Computed values

According to ωB97X-D3(BJ), the ligand redistribution WF6(g) + SiH2Cl2(g) → WClF5(g) + SiH2ClF(g) has a d(W-F) for the reacting bond of reactant 1 of 1.84 Å, a Mayer bond order of the reacting W-F bond in the first reactant of 1.09, a q_Hirshfeld(W) in the first reactant of 0.99 e, a bond distance d(Si–Cl) (reactant 2, reacting bond) of 2.04 Å, a Mayer's bond order for the reacting silicon-chlorine bond in the second-listed reactant of 1.18 and a q_Hirshfeld(Si) in reactant 2 of 0.35 e.
At the B2GP-PLYP-D3(BJ)//ωB97X-D3(BJ) level, the gas-phase dissociation AsH2Et → AsHEt + H (remark: not checked against measurements) shows a bond dissociation energy (BDE) at 0 K of 3.02 eV.
According to ωB97M-V/C-PCM//B3LYP-D4, HF2⁻ attack on cluster-modeled low-k organosilicate (Si(OSiH3)(OH)2-CH3) in water with Si-C bond rupture (3 additional explicit water molecules, 1 M etchant, associative mechanism) (remark: this method missed its lab check; the change with temperature is unreliable) has a log10 of the per-bond transition state theory rate in s⁻¹ at 80 °C in 1 M etchant of -12.7.
At the r²SCAN+rVV10 level, Ga-doped, O-deficient tetragonal ZrO2 (P42/nmc) with Ga on 12.5% of cation sites and compensating vacancies on 3.12% of O sites (fully relaxed, single Zr28Ga4O62 SQS) (remark: not checked against measurements; the tetragonal cell is distorted, and is tetragonal only on average) shows a calculated VBM–CBM gap (counting any defect levels) of 4.22 eV.
According to RPBE//rev-vdW-DF2, the reaction SiH2N(CH3)2* → N(CH3)2* + SiH2* on Si/Ti-terminated C54-TiSi2(131) (axes a < b < c) (remark: not checked against measurements) has an energy of reaction with all species adsorbed separately of -0.10 eV.
At the r²SCAN+rVV10 level, Hf0.5Zr0.5O2 in the antipolar Pbca structure, dual-substituted on the cation sublattice with 6.25% Y and 6.25% Ta (fully relaxed, single Hf14Zr14Y2Ta2O64 SQS) shows an effective coordination number of tantalum of 6.8, an average bond distance of Ta to its bonded neighbors of 2.052 Å, an effective coordination number of oxygen of 3.4 and an average bond distance of O to its bonded neighbors of 2.137 Å.
At the PBEsol on r²SCAN geometries level, a Ni(Mo) center in Mo2C (Pbcn) (remark: not checked against measurements) shows a solution energy of Ni relative to bulk Ni and bulk Mo of 1.18 eV.
According to HSE06, vanadium (V, which isn't a vacancy) on C's site in C (Fd-3m) (in its lowest form at each charge) has an ε(0/-) − E_v of 3.02 eV, a pressure coefficient of the energy separation from the VBM up to the (0/-1) level of 3 meV/GPa and a pressure coefficient of the (0/-1) transition level relative to the conduction band, as depth below the CBM of 2 meV/GPa.
At the PBEsol level, Cu_3 supported on bare W2N(001) with the tetragonal β-Mo2N structure (putative global minimum, unreacted with the surface) (remark: the same calculation in r2SCAN+rVV10 missed its lab check; the surface is metastable, as it has a lower form) shows an island binding energy per atom with respect to well-separated adatoms (> 0 if bound) of -0.07 eV, a binding energy of one atom to the rest of the adsorbed cluster, relative to an isolated adatom (positive if bound) of 0.46 eV, an excess energy per atom relative to the bulk metal of 0.23 eV and a per-atom atomisation energy of the adsorbed cluster into gas-phase atoms, leaving the clean slab of 3.85 eV.
According to optB88-vdW//r²SCAN+rVV10, the reaction AlMe3 → C3H8Al* + H* (by C-H scission; AlMe3 = trimethylaluminium) at a full inhibitor layer of aniline (bound by aniline → C6H6N* + ½ H2; 1.9 per nm²) on bare Ru(0001) surface (1.57 nm² of surface per supercell) (remark: not checked against measurements; other bonds change too) has a ΔE_r for forming the adsorbed products from the non-interacting reactants of -1.45 eV.
According to optB88-vdW//rev-vdW-DF2, an adlayer of chd on Al-terminated RuAl(100) (1.61 nm² cell, chd: 1,3-cyclohexadiene) (remark: not checked against measurements; a forced packing, past saturation) has an average E_ads at 3.1 adsorbates/nm², negative for exothermic adsorption of -1.36 eV, an average E_ads at 4.3 adsorbates/nm², negative for exothermic adsorption of -0.57 eV, an average E_ads at 5.0 adsorbates/nm², negative for exothermic adsorption of -0.17 eV and an average E_ads at 5.6 adsorbates/nm², negative for exothermic adsorption of 0.26 eV.
According to a collision-limit estimate on r²SCAN-D4//PBE0-D3(BJ), the gas-phase reaction SiEt(NMe2)3 → SiEt(NMe2)2 + NMe2 (remark: not checked against measurements) has a log10(k∞,max/s⁻¹) at 200 °C of -19.9, a log10(k∞,max/s⁻¹) at 300 °C of -12.9 and a log10(k∞,max/s⁻¹) at 400 °C of -8.0.
At the r²SCAN+rVV10//rev-vdW-DF2 level, the reaction Ta(C2H5)I4* → TaI4* + C2H5* on Al-terminated Al3Ta(110) (remark: the same calculation in rev-vdW-DF2 missed its lab check) shows an intrinsic activation energy of the surface step, from the adsorbed reactant of 0.34 eV.
At the r²SCAN on r²SCAN+rVV10 geometries level, a free-standing (112)-oriented anatase TiO2 film (I41/amd, 10 cation layers thick) (zero adsorbate coverage) (remark: not checked against measurements) shows a surface energy σ (mean of both faces) of 0.99 J/m^2 and a magnitude of the vacuum-level offset between the two faces of 0.01 eV.
At the r²SCAN+rVV10 level, wurtzite-type AlN with magnesium substituted on 8.33% and titanium on 8.33% of the cation sites ((0001) film, +1% biaxial strain, one Al40Mg4Ti4N48 SQS) (remark: not checked against measurements) shows a unit-cell edge length a of 3.178 Å and a c-axis length of 4.941 Å.
At the HSE06 level, substitutional Cl on the O site in amorphous In-Ga-O (In:Ga = 1:2) (at an O site originally bonded to Ga at 1.79 Å, Ga at 1.83 Å, Fermi level at the conduction band minimum, against ½Cl2 and ½O2) (remark: a learned potential made the glass; not checked against measurements; one site in one model) shows a formation energy of the defect in the +1 charge state of 2.72 eV and a formation energy of the defect in the -1 charge state of 3.01 eV.
According to HSE06 ΔSCF on r²SCAN+rVV10 geometries, a Hf atom (in C7H12HfNS; bonded to N, 5 C and S, and to O of the surface) of the adsorbed product of the step O-Hf(C5H5)(NMe2)2* + H2S → O-Hf(C5H5)(NMe2)(SH)* + HNMe2 (earlier: HfCp(NMe2)3 binds at O-H and loses NMe2 as HNMe2) on α-cristobalite SiO2 (101) with silanol number α_OH = 4.9 nm⁻² (single silanols) (adsorbed at a surface density of 0.61 × 10¹⁴ per cm²) (remark: its lab check passed, but had no case like this; its calibration, in a metal, may not carry over; the product may have lower forms; less sure for a transition metal in a compound) has a Hf 4f7/2 BE (vs. E_vac of the adsorbate-free surface, one-point calibration to experiment) of 21.62 eV.
According to transition-state theory with Eckart tunneling on PW6B95-D3(BJ)//ωB97X-D3(BJ), the homogeneous gas reaction in which RuCl2(CO)2 oxidatively adds Si2H6 to afford Ru(SiH3)2Cl2(CO)2 (remark: the same calculation in ωB97M-V missed its lab check on rates; needs a change of spin, so may be far slower; may be far slower at low pressure; a path in another spin may be far faster) has a log10 of the high-pressure-limit rate constant (cm³ molecule⁻¹ s⁻¹) for the triplet pathway at 100 °C of -22.3, a log10 of the high-pressure-limit rate constant (cm³ molecule⁻¹ s⁻¹) for the triplet pathway at 200 °C of -20.6, a log10 of the high-pressure-limit rate constant (cm³ molecule⁻¹ s⁻¹) for the triplet pathway at 300 °C of -19.4 and a log10 of the high-pressure-limit rate constant (cm³ molecule⁻¹ s⁻¹) for the triplet pathway at 400 °C of -18.5.
At the r²SCAN ΔSCF level, a Ga(Al) center in 2H-AlN (charge 0, atom: Al with 4 N at 1.88 to 1.90 Å, 3.1 Å from the defect) (remark: such values missed their lab check, which had only other elements) shows an Al 2p core-electron binding energy shift (ΔCEBE) relative to the pristine lattice of -0.03 eV, an initial-state Al 2p binding-energy shift with respect to the pristine crystal of -0.03 eV and a core-hole screening component of the aluminum 2p XPS chemical shift vs. the defect-free crystal of 0.00 eV.
At the HSE06 on r²SCAN geometries level, an O atom (bonded to 1 In, 1 Ga and 1 Zn; 3.26 Å from the defect) at interstitial H (charge +1; as a hydroxyl; nearest metals Ga at 2.5 Å, In at 2.7 Å, In at 3.0 Å, In at 3.3 Å and Zn at 3.5 Å) in amorphous multicomponent oxide with In, Ga and Zn cations in a mole ratio of 2:1:1 (remark: such values missed their lab check; a learned potential made the glass) shows a nuclear quadrupole coupling constant C_Q of ¹⁷O of 5.03 MHz.
At the LAK on r²SCAN geometries level, Si (Fd-3m) substitutionally doped with 1.5×10²¹ cm⁻³ In (3.12 at.%) (non-SOC calculation, ordered array of neutral impurities, host at its undoped r2SCAN lattice constants) (remark: not checked against measurements) shows an energy shift of the top of the valence band on doping, with the cores of the host atoms lined up of 0.338 eV, a valence-band-edge spectral weight after doping of 80 %, a projection of the VBM state onto In of 12 %, a doping-induced conduction band edge shift (aligned at the host cores) of 0.107 eV, a CBM spectral weight of 96 % and a CBM weight on In of 3.4 %.
According to r²SCAN+rVV10, adsorbed Au cluster of size n = 3 on Pt(111) (most favorable lying-down configuration) (remark: the program warned about an electronic state) has a d_min(Au-Au) in the cluster of 2.79 Å, a minimum distance to surface Pt atoms of 2.68 Å, a cluster net charge from Bader analysis of 0.02 e, a Hirshfeld net spin population N↑ − N↓ of the cluster of 0.0 Bohr magnetons and a cluster–support adhesion energy, E_adh (gas-phase cluster fixed in the adsorbed geometry as reference, positive for binding) of 6.87 eV.
According to r²SCAN-D4//ωB97X-D3(BJ), the gas-phase dissociative electron attachment e⁻ + GaH(NH2) → Ga(NH2) + H⁻ (remark: not checked against measurements) has a thermochemical onset at 0 K of 0.76 eV.
At the G₀W₀@r²SCAN + r²SCAN relaxation energies level, an As(O) center in tetragonal PbTiO3 (1b site, CN = 1 (Ti), d_avg = 1.76 Å) (remark: an unsure finite-size correction; the host's gap is unsure; not converged with the cell's size; not checked against measurements) shows an ε(5+/3+) − E_v of 1.32 eV.